reaction Mo(N(CH3)2)* + H* → Mo* + HN(CH3)2* on Si-terminated tetragonal MoSi2(112)
functional: harmonic transition-state theory on RPBE//rev-vdW-DF2
remark: the saddle is only one stage's, and another may be higher; DFT didn't follow the whole path
base-10 logarithm of the per-site forward rate constant in s⁻¹ at 200 °C and unit coverages: -0.6
base-10 logarithm of the per-site forward rate constant in s⁻¹ at 300 °C and unit coverages: 2.0
base-10 logarithm of the per-site forward rate constant in s⁻¹ at 400 °C and unit coverages: 3.7
lg(k_rev/s⁻¹) at 300 °C, site-normalised, unit coverages: 7.9

amorphous InGaZnO4 of low density (5.24 g/cm³), Zn atom (bonded to 4 O at 1.88 to 1.99 Å), defect-free, quenched sample 1
functional: DFT-r2SCAN
remark: such values missed their lab check; a learned potential made the glass
⁶⁷Zn quadrupole coupling constant (C_Q): -21.9 MHz
quadrupole asymmetry parameter η: 0.81

gas-phase dissociative ionization e⁻ + C6H5Cl → C6H4Cl⁺ (SMILES Clc1[c]cccc1) + H + 2 e⁻, parent molecule: chlorobenzene
functional: PBE0-D3(BJ)//ωB97X-D3(BJ)
thermodynamic threshold energy at 0 K: 13.42 eV

amorphous Ga-Zn oxide (Ga:Zn = 1:5), Zn atom (neighbours O at 1.86, 1.93 and 1.96 Å; nearest metal Ga at 2.52 Å; 2.68 Å from the defect) at an O vacancy holding one H (charge 0; as H on metal; the missing O was bonded to 1 Ga and 3 Zn; nearest metals Ga at 1.7 Å, Zn at 2.2 Å, Zn at 2.3 Å, Zn at 2.7 Å and Zn at 3.3 Å)
functional: HSE06 on r²SCAN geometries
remark: not checked against measurements; a learned potential made the glass; it may ionize in a larger cell; the isotropic part lacks core polarization; this form is never the stable one in HSE06
⁶⁷Zn isotropic hyperfine parameter A_iso: 134 MHz
principal value of A(⁶⁷Zn) with the smallest magnitude: 119 MHz
⁶⁷Zn hyperfine principal value (intermediate in magnitude): 123 MHz
largest-magnitude principal value of the ⁶⁷Zn hyperfine tensor: 159 MHz